Calculated properties

| formula | case | method | remark | I_IR per cell (E ⊥ surface) [km/mol] |
|---|---|---|---|---|
| alpha-cristobalite SiO2 (101) surface carrying 4.9 × 10¹⁴ single silanols/cm² | band of the Si-O stretch of OH bonded to Si (2 modes per cell) at the reacting site before the step O-Ru(EtCp)* + N2H4 → O-Ru(NHNH2)* + EtCpH (earlier: Ru(EtCp)(dmpd) binds at O-H and loses dmpd as Hdmpd; dmpd = 2,4-dimethylpentadienyl), 1.6 nm² cell | r2SCAN+rVV10 | not checked against measurements | 120 |